BN (F-43m), interstitial Si, charge +2
functional: hybrid DFT (HSE06)
remark: from a small supercell, whose images affect the defect strongly
on-site force constant of Si along the softest direction: 42.1 eV/Å²
on-site force constant of Si along the intermediate principal axis: 46.9 eV/Å²
on-site force constant of Si along the stiffest direction: 50.4 eV/Å²